compound	symmetry	case	method	result
InSnSbSe	No. 160	-	r²SCAN+rVV10	average volume per atom 31.6 A^3/atom
ScRu2Sn	P4/mmm	-	r2SCAN	n(Sn 5p) per atom summed over filled states 2.6; occupied Sn 5p band centre relative to EF -3.74 eV
Ba2SrUO6	No. 148	-	r2SCAN	in-plane (ab) hole effective mass 2.9 m₀; mh* (∥ c) 2.8 m₀
Na4FeU3N8	C2/m	-	r2SCAN	conduction-band effective mass 5.90 m₀
RbLi(BH4)2	Cmc21	-	r2SCAN	mass density 1.62 g/cm^3
KVOCl4	No. 5	-	r²SCAN+rVV10	ΔE(VB1–VB2) 0.12 eV
Y3RuRh2	No. 65	-	r2SCAN	DOS at EF 0.35 per eV per atom
Mg8GaAl2	No. 71	-	r2SCAN	elastic tensor component C44 25.0 GPa; elastic tensor component C55 13.4 GPa; elastic tensor component C66 34.1 GPa
CaLa4Y4	No. 2	-	r2SCAN	average volume per atom 36.6 A^3/atom
MnSnO4	No. 65	-	r²SCAN+U	formation energy per atom -1.85 eV atom⁻¹
Cs3Ca2CdF9	No. 164	-	r2SCAN	ΔE(VB1–VB2) 0.00 eV
Ca2PdGa5	No. 63	-	r2SCAN	ε2 at 0.5 eV excluding the intraband (Drude) term 68; ε2 at 0.75 eV excluding the intraband (Drude) term 58; ε2 at 1 eV excluding the intraband (Drude) term 43; ε2 at 1.25 eV excluding the intraband (Drude) term 36; ε2 at 1.5 eV excluding the intraband (Drude) term 34; ε2 at 2 eV excluding the intraband (Drude) term 25
Hf2MoRu	No. 123	-	r2SCAN	average interband ε₂ between 800 and 2500 nm 27
Y2IrGeSi	No. 12	-	r2SCAN	D(EF) with spin-orbit interaction 0.41 per eV per atom
YPd7	Fm-3m	-	r2SCAN	n(Y 4d) per atom summed over filled states 2.0; occupied Y 4d band centre relative to EF -3.20 eV; n(Pd 4d) per atom summed over filled states 9.3; occupied Pd 4d band centre relative to EF -2.48 eV
Rb2KScBr6	No. 14	-	r²SCAN+rVV10	avg. Bader charge (Rb) 0.86 e; avg. Bader charge (K) 0.83 e; avg. Bader charge (Sc) 1.94 e; avg. Bader charge (Br) -0.75 e
RhAg2Zn3	Cmmm	-	r2SCAN	nearest-neighbour Rh–Zn distance 2.59 angstrom; nearest-neighbour Ag–Zn distance 2.65 angstrom
Rb2PdCrS4	No. 70	-	r²SCAN+rVV10	ΔE(VB1–VB2) 0.00 eV
KMnF3	No. 62	-	r²SCAN+U	hole effective mass along a 12 m₀; mh* (∥ c) 12 m₀; effective hole mass parallel to b 12 m₀
Y3PtGa5	No. 189	-	r2SCAN	bare Drude plasma energy 2.59 eV; smallest eigenvalue of the unscreened plasma frequency tensor 2.36 eV; lowest plasmon energy 14.32 eV; opaque-surface solar absorptance α_sol 47 %; fraction of daylight transmitted by a 10-nm-thick film 16 %; spectral width of the hyperbolic regime 0.00 eV
C5H11NO	No. 14	-	r²SCAN+rVV10	avg. Bader charge (C) 0.32 e; avg. Bader charge (H) 0.10 e; avg. Bader charge (O) -1.28 e; avg. Bader charge (N) -1.37 e
Ti2IrCu	No. 225	193Ir Mössbauer spectroscopy	r2SCAN	iridium isomer shift referenced to metallic iridium 2.39 mm/s; electric quadrupole splitting at the iridium nucleus 0.00 mm/s
YMg3Pd2	Immm	-	r2SCAN	Drude plasma frequency 4.03 eV; rms electron group velocity at EF 5.44 ×10⁵ m/s; ρ0 × λ 18.4 ×10⁻¹⁶ Ω m²; ωp,min 2.90 eV; maximum plasma frequency 4.94 eV; ρλ product along the best axis 12.6 ×10⁻¹⁶ Ω m²
Er2Mo2C3	No. 12	-	r2SCAN	spectral width of the hyperbolic regime 0.00 eV; average interband ε₂ between 800 and 2500 nm 34